Simulation summary

We ran ωB97M-V//ωB97X-D3(BJ) on the gas-phase dissociative ionization e⁻ + SeMe(NiPr2) → SeMe + NiPr2⁺ (rearranged) + 2 e⁻ (remark: not checked against measurements) and found that its thermochemical onset at 0 K is 6.53 eV.
When an Au-for-Zr substitution in monoclinic zirconium oxide (P2<sub>1</sub>/c, no. 14) (charge +2, spin 1/2, about C1 symmetry, nucleus: Zr with 7 O at 2.03 to 2.28 Å, 2.17 Å from the atom with the most spin) is calculated with r2SCAN on HSE06 geometries, the ⁹¹Zr nuclear quadrupole coupling constant (NQCC) is -22.4 MHz and the spin-up minus spin-down electron count in the atom's Voronoi cell is -0.013 electrons.